First-principles data

| Crystal | Space group | Case | Method | Remark | Result |
|---|---|---|---|---|---|
| 4H-SiC | P63mc | N on C's site next to a vacancy of C, on the hexagonal site of C and the quasi-cubic site of C, net spin 0 μB at charge +1 and 1 μB at charge 0, in a metastable form at charge +1 | HISS + one-dimensional multiphonon theory with HSE06 coupling | other routes probably dominate; such values missed their lab check badly, and real capture can be far faster | direct MPE hole capture cross section at 300 K (initial charge 0) 5.1e-21 cm² |
| monoclinic HfO2 | P2_1/c | vacancy-N pair (Vac_O–N_O), O sites: CN = 3 to Hf, d_avg = 2.08 Å, and CN = 3 to Hf, d_avg = 2.08 Å, M = 1 μB (q = +2), 0 μB (q = +1), metastable at q = +1 | DD-r2SCAN + one-dimensional multiphonon theory with HSE06 coupling | one charge is never the lowest (negative U); the host also self-traps holes; from an extrapolated curve; such values missed their lab check badly, and real capture can be far faster | direct MPE hole capture cross section at 300 K (initial charge +1) 1.9e-20 cm² |
| alpha-Al2O3 | R-3c | W on Al's site, net spin 3 μB at charge 0 and 2 μB at charge -1 | HSE06 + one-dimensional multiphonon theory | a lower electronic state was found; a lower state was found; other routes probably dominate; such values missed their lab check badly, and real capture can be far faster | direct MPE electron capture cross section at 300 K (initial charge 0) 2.7e-17 cm²; direct MPE electron capture cross section at 150 K (initial charge 0) 4.1e-17 cm²; direct MPE electron capture cross section at 450 K (initial charge 0) 2.1e-17 cm²; electron capture coefficient C_n at 300 K by direct multiphonon capture, initial charge state 0 5.1e-10 cm³/s; E_σ for electron capture near 300 K, initial charge state q = 0 -0.02 eV |